Computed values

At the HSE06 on r2SCAN geometries level, a Zn atom (bonded to 4 O at 1.89 to 2.11 Å) in low-density non-crystalline InGaZnO4 (mass density 5.24 g/cm³) (quenched, defect-free, sample ID 6) (remark: such values missed their lab check; a learned potential made the glass; the sign means little, as η is near 1) shows a C_Q(⁶⁷Zn) of -28.1 MHz.